First-principles data

| Crystal | Symmetry | System | Method | Result |
|---|---|---|---|---|
| CsP7 | Pbcm | at 300 K | r2SCAN+rVV10 | lattice thermal conductivity along the a axis 0.53 W/(m·K); κ<sub>lat</sub> (b axis) 0.48 W/(m·K); phonon thermal conductivity parallel to c 2.1 W/(m·K) |
| RbUO3 | Pm-3m | at 300 K | r2SCAN+U | lattice component of thermal conductivity (κ<sub>l</sub>) 8.6 W/(m·K); lattice thermal conductivity κ<sub>pure</sub> of isotopically pure material 8.7 W/(m·K); κ<sub>lat</sub> (grain size 100 nm) 6.9 W/(m·K); lattice thermal diffusivity α<sub>L</sub> 3.9 mm²/s; constant-volume volumetric heat capacity ρc_v 2.22 MJ/(m³ K); heat-capacity-weighted phonon–phonon linewidth in per cent of frequency 2.1 |
| Cs<sub>2</sub>Pd<sub>3</sub>S<sub>4</sub> | Fmmm | calculated at 600 K | r2SCAN+rVV10 | lattice component of thermal conductivity (κ<sub>l</sub>) 1.5 W/(m·K); lattice thermal conductivity κ<sub>pure</sub> of isotopically pure material 1.5 W/(m·K); κ<sub>lat</sub> (grain size 100 nm) 1.3 W/(m·K); lattice thermal diffusivity α<sub>L</sub> 0.93 mm²/s; constant-volume volumetric heat capacity ρc_v 1.57 MJ/(m³ K); heat-capacity-weighted phonon–phonon linewidth in per cent of frequency 2.9 |
| AsSbSnSr<sub>2</sub> | P2<sub>1</sub>/m | calculated at 600 K | r2SCAN+rVV10 | lattice thermal conductivity along the a axis 0.68 W/(m·K); κ<sub>lat</sub> (b axis) 1.3 W/(m·K); phonon thermal conductivity parallel to c 0.84 W/(m·K) |
| Br<sub>2</sub>ClNY<sub>2</sub> | C2/m | calculated at 600 K | r2SCAN+rVV10 | lattice component of thermal conductivity (κ<sub>l</sub>) 1.9 W/(m·K); lattice thermal conductivity κ<sub>pure</sub> of isotopically pure material 1.9 W/(m·K); κ<sub>lat</sub> (grain size 100 nm) 1.6 W/(m·K); lattice thermal diffusivity α<sub>L</sub> 1.1 mm²/s; constant-volume volumetric heat capacity ρc_v 1.70 MJ/(m³ K); heat-capacity-weighted phonon–phonon linewidth in per cent of frequency 3.3 |